DFT results

## Al₃AsPSb (Imm2)
PBE+D3 results
formation energy per atom: -0.39 eV/atom

## Mg₂O₅Sn₃ (I-4m2)
PBE+D3(BJ) results
remark: doubtful: it includes the strain energy of another functional's geometry
formation energy per atom: -1.63 eV/atom

## Ge₂Pd₅ (R-3m)
MACE-MPA-0 (machine-learned potential) results
formation energy per atom: -0.40 eV/atom

## Co4HfZrSi4 (Cmmm)
PET-OMat-S (machine-learned potential) results
formation energy per atom: -0.78 eV/atom

## ordered Sn₀.₅Si₀.₅O₂ (R-3m)
SevenNet-0+D3(BJ) (machine-learned potential) results
formation energy per atom: -1.85 eV/atom

## Ga₂S₃Sb₂Te₃ (Cm)
GGA-PBE results
remark: doubtful: it includes the strain energy of another functional's geometry
formation energy per atom: -0.27 eV/atom

## SnSi3 (C2)
PET-MAD-S 1.6 (machine-learned potential) results
formation energy per atom: 0.30 eV/atom

## Nb₃O₈V (P2/m)
r2SCAN+rVV10 results
remark: doubtful: it includes the strain energy of another functional's geometry
formation energy per atom: -2.75 eV/atom

## LiNbO₆SrZr (F-43m)
LAK results
formation energy per atom: -3.18 eV/atom

## BeZn2S2Se (P3m1)
PET-OMAD-S (machine-learned potential) results
formation energy per atom: -0.80 eV/atom

## Bi₂DyFO₄ (P4/mmm)
rSCAN results
remark: doubtful: it includes the strain energy of another functional's geometry
formation energy per atom: -2.37 eV/atom

## S₂SiTa₂ (R-3m)
GGA-PBE results
remark: doubtful: it includes the strain energy of another functional's geometry
formation energy per atom: -0.59 eV/atom

## Lu2Co3Si5 (Ibam)
revPBE results
formation energy per atom: -0.70 eV/atom

## Ba₃HfO₉Zr₂ (Cmmm)
MACE-MPA-0 (machine-learned potential) results
formation energy per atom: -3.43 eV/atom

## In2ScAlO6 (P-6m2)
SevenNet-0 (machine-learned potential) results
formation energy per atom: -2.41 eV/atom

## hexagonal Mg₂Ni (P6₂22)
GGA-PBE results
formation energy per atom: -0.18 eV/atom
measured: formation enthalpy -12.4 kcal/mol, or -0.179 eV/atom (hexagonal, 298 K)

## C15 ScAl2 (Fd-3m)
GGA-PBEsol results
formation energy per atom: -0.49 eV/atom
measured: formation enthalpy -141.6 kJ/mol (reaction calorimetry)

## cubic Laves phase Al₂Ca
MACE-MPA-0 (machine-learned potential) results
formation energy per atom: -0.34 eV/atom
measured: formation enthalpy -100 kJ/mol

## Nb₃S₄Se₂, two-dimensional structure
SevenNet-0 (machine-learned potential) results
formation energy per atom: -0.96 eV/atom

## In₃P₂Sb (P3m1)
rSCAN results
remark: doubtful: it includes the strain energy of another functional's geometry
formation energy per atom: -0.28 eV/atom

## AsFeMoP (P3m1)
GGA-PBEsol results
formation energy per atom: -0.43 eV/atom

## Pt₂S₆Sn (P-3m1)
r2SCAN+rVV10 results
formation energy per atom: -0.54 eV/atom

## Ba2RuSnO6 (Fm-3m)
MACE-MPA-0 (machine-learned potential) results
formation energy per atom: -2.05 eV/atom

## ClCs₄P (P-6m2)
optB86b-vdW results
remark: doubtful: it includes the strain energy of another functional's geometry
formation energy per atom: -0.87 eV/atom

## KLaO₆Zr₂ (I-42m)
vdW-DF-cx results
remark: doubtful: it includes the strain energy of another functional's geometry
formation energy per atom: -3.45 eV/atom

## corundum-type O₃Ti₂ (R-3c)
DFT-LDA results
formation energy per atom: -3.31 eV/atom
measured: formation enthalpy -3.1526 eV/atom (β, 298 K)

## F₄KTl (I4/mcm)
GGA-PBE results
remark: doubtful
formation energy per atom: -2.18 eV/atom

## SiGe3 (Cm)
MACE-MPA-0 (machine-learned potential) results
formation energy per atom: 0.01 eV/atom

## I₆Pb₂RbTl (P4/mmm)
r²SCAN results
remark: doubtful: it includes the strain energy of another functional's geometry
formation energy per atom: -0.99 eV/atom

## WMo2ReS8 (P3m1)
PBE+D3(BJ) results
formation energy per atom: -0.85 eV/atom

## Cu2BiMn3O8 (P31c)
PBE+U results
formation energy per atom: -1.58 eV/atom

## LuNbC2 (R-3m)
PET-OMat-S (machine-learned potential) results
formation energy per atom: -0.55 eV/atom